rVV10 predicts that Nb<sub>2</sub>VS<sub>6</sub> in P-31m has a volume of 19.4 Å³/atom.